At the RPBE//rev-vdW-DF2 level, the reaction WOF4(g) + 2/3 CH3CH2OH(g) → W(s) + 1/3 CO2(g) + CO(g) + 4 HF(g) (remark: this method missed its lab check, putting depositions too far uphill) shows an electronic reaction energy of 4.18 eV, a reaction free energy with each gas at 1 bar (200 °C) of 1.58 eV, a reaction free energy with each gas at 1 bar (300 °C) of 1.08 eV and a reaction free energy with each gas at 1 bar (400 °C) of 0.58 eV.
At the r²SCAN+rVV10//rev-vdW-DF2 level, the reaction Ni(iPr-dad)2(g) + 10 CH3CH2OH(g) → Ni(s) + 10 CH2CHOH(g) + 4 HCN(g) + 12 CH4(g) (iPr-dad: 1,4-diisopropyl-1,4-diazabutadiene) (remark: this method missed its lab check, putting depositions too far uphill) shows an electronic reaction energy of 10.80 eV, a reaction free energy with each gas at 1 bar (200 °C) of -1.80 eV, a reaction free energy with each gas at 1 bar (300 °C) of -4.07 eV and a reaction free energy with each gas at 1 bar (400 °C) of -6.33 eV.
At the optB88-vdW//rev-vdW-DF2 level, the reaction Ru(hfac)2(CO)2(g) + SiH4(g) → Ru(s) + SiH3OC(CF3)(CHC(CF3)(O))(g) + Hhfac(g) + 2 CO(g) (Hhfac: hexafluoroacetylacetone (enol), hfac: hexafluoroacetylacetonate) (remark: this method missed its lab check, putting depositions too far uphill) shows an electronic reaction energy of 1.84 eV, a reaction free energy with each gas at 1 bar (200 °C) of -0.03 eV, a reaction free energy with each gas at 1 bar (300 °C) of -0.41 eV and a reaction free energy with each gas at 1 bar (400 °C) of -0.79 eV.
According to RPBE//rev-vdW-DF2, the reaction MoO2(acac)2(g) + 3 HCOOH(g) → Mo(s) + 2 CH2CCHC(CH2)OH(g) + 3 CO2(g) + 4 H2O(g) (acac: acetylacetonate) (remark: this method missed its lab check, putting depositions too far uphill) has an electronic reaction energy of 4.01 eV, a reaction free energy with each gas at 1 bar (200 °C) of 0.13 eV, a reaction free energy with each gas at 1 bar (300 °C) of -0.62 eV and a reaction free energy with each gas at 1 bar (400 °C) of -1.37 eV.
At the r²SCAN+rVV10//rev-vdW-DF2 level, ZrI₄(g) + 2 Si₂H₆(g) → ZrSi₂(s) + 2 SiI₂(g) + 6 H₂(g) (remark: this method missed its lab check, putting depositions too far uphill) shows an electronic reaction energy of 3.16 eV, a reaction free energy with each gas at 1 bar (200 °C) of 0.19 eV, a reaction free energy with each gas at 1 bar (300 °C) of -0.36 eV and a reaction free energy with each gas at 1 bar (400 °C) of -0.92 eV.
At the RPBE//rev-vdW-DF2 level, the reaction TiCpCl3(g) + 2 SiH3CH3(g) → TiSi2(s) + CpH(g) + 2 CH4(g) + 3 HCl(g) (remark: this method missed its lab check, putting depositions too far uphill) shows an electronic reaction energy of 2.19 eV, a reaction free energy with each gas at 1 bar (200 °C) of 0.61 eV, a reaction free energy with each gas at 1 bar (300 °C) of 0.27 eV and a reaction free energy with each gas at 1 bar (400 °C) of -0.07 eV.